Crystal & Case & Method & Remark & Integrated molar absorption coefficient summed over their IR stretching bands (after the step, field normal to the surface) [km/mol] \\
\hline
α-cristobalite SiO2(101) with 4.9 NH2 per nm² & cell's unreacted N-H bonds (10, held in place) around the step N-H* + Hf(NEtMe)4 → N-Hf(NEtMe)3* + HNEtMe, 1.6 nm² cell & PBEsol Born charges & not checked against measurements; one of several forms of this termination; the product may have lower forms; rough, from few k-points & 40 \\
Si(100)-(2×1)-H phase with all dimers doubly occupied as H–Si–Si–H & cell's unreacted Si-H bonds (5, held in place) around the step Si-H* + Hf(NEtMe)4 → Si-Hf(NEtMe)3* + HNEtMe, 1.2 nm² cell & PBEsol Born charges & not checked against measurements; the product may have lower forms; rough, from few k-points & 46 \\